SrPbTi₂O₆ in Pmm2 by DFT-LDA (remark: doubtful) -> conduction-band effective mass 0.68 m₀
Zr8AgAuIn2 in C2/m by r2SCAN meta-GGA -> minimum first-shell distance around Zr 3.067 Å, largest Zr–ligand distance in the first coordination shell 3.191 Å